Calculated properties

Q: What does ωB97X-D3(BJ) give for gaseous AlMe3 (name: trimethylaluminium (TMA))?
A: The distance from the aluminum centre to a ligand carbon atom is 1.955 Å, the narrowest C–Al–C angle is 118 deg and the θ_max(C–Al–C) is 122 deg.

Task: estimate the HSE06 + Boltzmann transport with a constant mean free path result for B33 HfPt (Cmcm) (r2SCAN structure, axes a < c < b) (remark: the same calculation in r2SCAN missed its lab check; the lattice has imaginary phonons at 295 K in one or more functionals).
Answer: Hall carrier density at 295 K from the absolute value of the average Hall coefficient 7.87 ×10²² cm⁻³ and Hall mobility per nm of mean free path at 295 K 0.453 cm²/(V s)

Task: estimate the r2SCAN + spin-orbit coupling result for Rh2B (Pnma) (r2SCAN structure, axes b < a < c).
Answer: G/A (ballistic) across (111) 0.599 ×10¹⁵ S/m²

Q: What does LAK + defect scattering theory give for an aluminum-on-yttrium antisite (Al_Y) in cubic Al₂Y (Fd-3m, no. 227) (remark: not checked against measurements)?
A: The specific residual resistivity (dilute limit) is 30.3 μΩ cm per at.%.

Task: estimate the collision-limit rate theory on ωB97M-V//ωB97X-D3(BJ) result for the ligand redistribution TiCl₄(g) + BH₃(g) → TiHCl₃(g) + BH₂Cl(g) (remark: not checked against measurements; no saddle was found, and the real rate may be far lower).
Answer: log10 k∞ at 100 °C (upper limit, k∞ in cm³ molecule⁻¹ s⁻¹) -16.4, log10 k∞ at 200 °C (upper limit, k∞ in cm³ molecule⁻¹ s⁻¹) -14.6, log10 k∞ at 300 °C (upper limit, k∞ in cm³ molecule⁻¹ s⁻¹) -13.3 and log10 k∞ at 400 °C (upper limit, k∞ in cm³ molecule⁻¹ s⁻¹) -12.5

Task: estimate the HSE06 result for Ta on Zr's site in free-standing monolayer 1T-ZrS2 (remark: such values missed their lab check).
Answer: (+/0) CTL above the VBM 1.59 eV, (+/0) CTL below the CBM 0.47 eV and (+1/0) transition level referenced to vacuum -5.52 eV

Q: What does PBEsol give for YPdSn (Pnma) (r2SCAN structure, axes b < a < c)?
A: The G/A (ballistic) across (001) is 0.319 ×10¹⁵ S/m², the G/A (ballistic) across (100) is 0.395 ×10¹⁵ S/m², the G/A (ballistic) across (010) is 0.472 ×10¹⁵ S/m², the G/A (ballistic) across (110) is 0.448 ×10¹⁵ S/m², the G/A (ballistic) across (101) is 0.374 ×10¹⁵ S/m² and the G/A (ballistic) across (011) is 0.444 ×10¹⁵ S/m².

Q: What does B2GP-PLYP-D3(BJ)//ωB97X-D3(BJ) give for the gas-phase dissociative ionization e⁻ + RuCpH(CO)2 → RuH(CO)2 + Cp⁺ + 2 e⁻ (remark: not checked against measurements)?
A: The thermochemical threshold Eth(0 K) is 13.18 eV.